* Ir (space group #225), off-center F_Ir paired with off-center O_Ir, 108-site supercell, 2.36 Å apart, on lattice sites 2.72 Å apart, sharing no host neighbours, F beside 3 Ir, O beside 2 Ir: r2SCAN meta-GGA closest O-Ir contact 1.94 Å, off-center displacement of O 1.31 Å